cubic Co2ZnSi (cobalt zinc silicide) (Fm-3m), (110) facet by DFT (r2SCAN) => E_vac − EF 4.96 eV
hexagonal Al2W3N6 (aluminum tungsten nitride) (P6322), (0001) facet by DFT (r2SCAN) => E_vac − EF 4.28 eV
orthorhombic Ti-V-Ga compound Ti2VGa(001) slab (Cmcm) by DFT-PBEsol => E_vac − EF 4.38 eV
tetragonal CuBeO2 (copper beryllium oxide) (P42/mmc), (100) facet by DFT (r2SCAN) => E_vac − EF 5.32 eV
cubic Lu-Ru compound LuRu(111) slab (Pm-3m) by DFT (r2SCAN) => E_vac − EF 3.72 eV
tetragonal Li4Fe3CoAs4 (lithium iron cobalt arsenide) (P-42m), (001) facet by DFT (r2SCAN) => E_vac − EF 2.92 eV
MgTi5Cr6Ge6 (Amm2), (110) surface by DFT (r2SCAN) => E_vac − EF 3.67 eV
L12 Ni3Fe(111) slab by DFT (r2SCAN) => E_vac − EF 5.05 eV
NaAu3Sn4 (P63mc), (11-20) surface by DFT (r2SCAN) => E_vac − EF 4.03 eV
hexagonal U-Ti compound UTi(10-12) slab (P6/mmm) by DFT (r2SCAN) => E_vac − EF 3.32 eV
rhombohedral NiTi6N7 (nickel titanium nitride) (R-3), (21-31) facet by DFT (r2SCAN) => E_vac − EF 3.98 eV
hexagonal FeZnP2 (iron zinc phosphide) (P63/mmc), (11-23) facet by DFT (r2SCAN) => E_vac − EF 4.50 eV